Computed values

We ran WC on paraelectric LiNbO3 in R-3c and found that its theoretical smallest direct gap is 2.643 eV. In the lab, LiNbO3 (R3c) shows a smallest direct gap of 3.9 eV (single crystal, 298 K, direct transition).
We ran DFT-PBE on PbSnSi2Ge4 in I-4 ((001) in-plane biaxial strain of +2%) and found that its volume is 27 Å³ per atom.
We ran PBE+D3(BJ) on Bi2SSeTe in R3m and found that its density is 7.567 g/cm³, its mean distance to the nearest neighbour is 2.948 Å, its lattice constant a is 4.171 Å, its lattice constant c is 28.70 Å and its mean distance from the Bi site to its 6 nearest neighbours is 2.966 Å.
When CuPt in P3m1 is calculated with MEAM (force field), the volume is 14 Å³ per atom.
When Sn2Ge2S7Se in P3m1 (at 8 GPa) is calculated with PBE+D3(BJ), the change in volume is -13.64 %.
When ZnSn2MgO4 in P4/nmm is calculated with DFT (LDA), the mean electron mass is 0.40 electron masses.
We ran PET-MAD-S 1.6 (machine-learned potential) on MoSiC2 in P3m1 and found that its elastic constant C44 is 43.12 GPa, its Poisson's ratio (Hill average) is 0.330, its longitudinal speed of sound in a polycrystal is 7.774 km/s, its transverse speed of sound in a polycrystal is 3.918 km/s and its elastic Debye temperature is 579.4 K.
We ran PBE+D3(BJ) on MoWSe2Te2 in P3m1 ((0001) in-plane biaxial strain of -1.5%) and found that its lattice constant a is 3.331 Å, its lattice constant c is 13.26 Å, its density is 9.033 g/cm³, its mean distance to the nearest neighbour is 2.588 Å, its shortest distance from Mo to its first shell of neighbours is 2.525 Å and its longest distance from Mo to its first shell of neighbours is 2.699 Å.
We ran DFT-PBE on TiSiO4 in Pmma and found that its energy relative to the F-43m order is 17.28 meV/atom.
We ran PET-OMat-S (machine-learned potential) on CuMgO2 in P-6m2 (remark: without LO-TO splitting) and found that its top optical phonon is 546 cm⁻¹.
When PtFe in R-3m is calculated with PET-OMat-S (machine-learned potential), the energy relative to the CsCl type structure is -69.77 meV/atom.
When Li3AuCl4 in I4/mmm is calculated with DFT-r2SCAN, the theoretical band gap is 0.0 eV.